r²SCAN run on BeZn3Te4 in R3m, +2.25% shear strain between [1-100] and [0001] (remark: without LO-TO splitting) finished: maximum zone-center phonon frequency (no LO-TO splitting) = 463 cm⁻¹
r²SCAN run on Mo3W5 in Pmm2, on the lattice of Nb3W5 finished: density of states N(E) averaged over approximately EF ± 0.2 eV = 0.366 states/eV per atom
AM05 run on TaNbMo3 in I4mm finished: V/N = 16.1 Å3/atom
HSE run on LuH2Se2Cl in P21/m (remark: without LO-TO splitting) finished: maximum zone-center phonon frequency (no LO-TO splitting) = 2427 cm⁻¹